Computed values

When interstitial N in 4H-SiC (P63mc) (4H polytype, charge -1, C1 symmetry, local vibrational mode: the 2nd highest of 2) is calculated with r2SCAN (remark: may lie within the host's longitudinal optical band), the fraction of the mode's kinetic energy on a C atom 1.44 Å from the defect's N atom is 0.37, the proportion of the vibrational mode's kinetic energy localised on the nitrogen of the defect is 0.24, the fraction of the mode's kinetic energy on a Si atom 1.64 Å from the defect's N atom is 0.11, the fractional contribution to the mode kinetic energy from a C atom in the neighbourhood of the defect is 0.09 and the inclination to the c axis of the motion of the nitrogen atom in the defect is 48 °.
We ran r2SCAN on the hydrogen–sulfur complex (H_{i}–S_{O}) in monoclinic hafnia (charge +1, at a 3-fold site of O, C1 symmetry, local vibrational mode: the highest of 2, mainly a stretch of O-H) and found that its proportion of the vibrational mode's kinetic energy localised on the hydrogen of the defect is 0.94 and its fraction of the mode's kinetic energy on one O atom 0.97 Å from the defect H atom is 0.06.